DFT results

r²SCAN+rVV10 run on HCl adsorbed on clean Ge(100)-p(2×2) with tilted dimers, 6.3 molecules nm⁻², removal of one surface atom as GeCl2(g), 1.28 nm² supercell (remark: not checked against measurements; a rebuilt layer, which a real surface needn't reach; an upper bound) finished: removal energy at the easiest site found, with any ligands taken from the surface = 1.84 eV
rev-vdW-DF2//r²SCAN+rVV10 run on 4H-SiC(000-1), with one H on each top C atom, after adsorbing 12.2 O per nm², removal of one surface atom as CO2(g), 0.98 nm² cell (remark: not checked against measurements; a rebuilt layer, which a real surface needn't reach; an upper bound; on the hexagonally stacked one of this polytype's two terraces) finished: removal energy at the easiest site found, with any ligands taken from the surface = 8.29 eV
HSE06//r²SCAN+rVV10 run on GaN(10-10), with one OH on each top Ga and one H on each top N, after replacing 4.1 OH per nm² by Br, removal of one surface atom as GaBr3(g), 0.99 nm² cell (remark: not checked against measurements; an upper bound) finished: removal energy at the easiest site found, with any ligands taken from the surface = 5.49 eV